[DFT (LDA)] MgCdGe2Bi2As2 [C2]: energy of mixing from MgCdGe2As4 and MgCdGe2Bi4 in the I-4 structure = 30.11 meV/atom
[DFT (r2SCAN)] MgCdGe2BiAs3 [No. 1] (remark: doubtful: it includes the strain energy of another functional's geometry): energy of mixing from MgCdGe2As4 and MgCdGe2Bi4 in the I-4 structure = 21.78 meV/atom